Calculated properties

An O atom (bonded to 4 In at 2.13 to 2.38 Å) in a-In–Ga–Zn–O with cation ratio In:Ga:Zn = 2:1:1 (defect-free quenched configuration #7) was studied in LAK on r²SCAN geometries (remark: such values missed their lab check; a learned potential made the glass; the sign means little, as η is near 1), where its ¹⁷O quadrupolar coupling constant C_Q equals -0.73 MHz.
An O atom (bonded to 1 In and 2 Ga; 3.00 Å from the defect) at an O vacancy holding one H (charge +1; as H on metal; the missing O was bonded to 1 Ga and 3 Zn; nearest metals Zn at 1.8 Å, Zn at 1.9 Å, Zn at 2.6 Å, Ga at 3.0 Å and In at 3.4 Å) in a-InGaZnO4 was studied in HSE06 on r²SCAN geometries (remark: such values missed their lab check; a learned potential made the glass), where its ¹⁷O quadrupolar coupling constant C_Q equals 6.07 MHz.
Within HSE06 on r²SCAN geometries, an O atom (bonded to 4 In; 3.76 Å from the defect) at an O vacancy holding two H (charge 0; as two H on metals; the missing O was bonded to 1 In and 2 Zn; nearest metals Zn at 2.2 Å, In at 2.2 Å, Zn at 2.4 Å, In at 2.9 Å and Zn at 3.2 Å) in a-In–Ga–Zn–O with cation ratio In:Ga:Zn = 2:1:3 (remark: such values missed their lab check; a learned potential made the glass) is found to have a ¹⁷O quadrupolar coupling constant C_Q of -1.85 MHz.
Within r2SCAN meta-GGA, an O atom (bonded to 1 In, 2 Ga and 1 Zn; 3.11 Å from the defect) at an O vacancy (charge +2; the missing O was bonded to 2 In and 1 Ga; nearest metals In at 2.2 Å, In at 2.5 Å, Ga at 3.0 Å, Ga at 3.1 Å and In at 3.3 Å) in amorphous In-Ga-Zn oxide (In:Ga:Zn = 3:1:2) (remark: such values missed their lab check; a learned potential made the glass; includes a lasting rearrangement of the glass) is found to have a ¹⁷O quadrupolar coupling constant C_Q of -3.82 MHz and a quadrupolar asymmetry of 0.84.
An O atom (bonded to 3 Ga; 2.98 Å from the defect) at an O vacancy (charge 0; the missing O was bonded to 1 In and 2 Ga; nearest metals In at 1.1 Å, Ga at 1.5 Å, Ga at 3.2 Å, Ga at 3.3 Å and Ga at 3.4 Å) in a-In–Ga–Zn–O with cation ratio In:Ga:Zn = 1:4:1 was studied in r2SCAN meta-GGA (remark: such values missed their lab check; a learned potential made the glass; includes a lasting rearrangement of the glass), where its ¹⁷O quadrupolar coupling constant C_Q equals 6.64 MHz and its quadrupolar asymmetry equals 0.15.
Within HSE06 on r²SCAN geometries, an O atom (bonded to 3 In; 3.25 Å from the defect) at an O vacancy holding one H (charge -1; as H on metal; the missing O was bonded to 4 In; nearest metals Ga at 1.7 Å, In at 1.7 Å, In at 1.8 Å, In at 3.2 Å and Zn at 3.6 Å) in a-In–Ga–Zn–O with cation ratio In:Ga:Zn = 4:1:1 (remark: such values missed their lab check; a learned potential made the glass; it may ionize in a larger cell; metals trap two of the electrons, and in HSE06 such forms are almost never as stable as charge +1) is found to have a ¹⁷O quadrupolar coupling constant C_Q of 5.35 MHz.
An O atom (bonded to 1 In and 2 Ga; 2.82 Å from the defect) at an O vacancy (charge +2; the missing O was bonded to 1 In and 2 Ga; nearest metals In at 2.1 Å, Ga at 2.3 Å, Ga at 2.5 Å, Ga at 2.6 Å and Ga at 3.5 Å) in amorphous In-Ga-Zn oxide (In:Ga:Zn = 2:3:1) was studied in HSE06 on r²SCAN geometries (remark: such values missed their lab check; a learned potential made the glass; the sign means little, as η is near 1), where its ¹⁷O quadrupolar coupling constant C_Q equals 5.70 MHz.
An O atom (bonded to 2 In and 1 Ga; 2.74 Å from the defect) at an O vacancy (charge +2; the missing O was bonded to 1 In and 2 Ga; nearest metals Ga at 2.3 Å, Ga at 2.4 Å, In at 2.4 Å, Ga at 3.1 Å and Ga at 3.1 Å) in amorphous In-Ga oxide (In:Ga = 2:1) was studied in LAK on r²SCAN geometries (remark: such values missed their lab check; a learned potential made the glass; the structure isn't a minimum in HSE06; includes a lasting rearrangement of the glass), where its ¹⁷O quadrupolar coupling constant C_Q equals 5.38 MHz.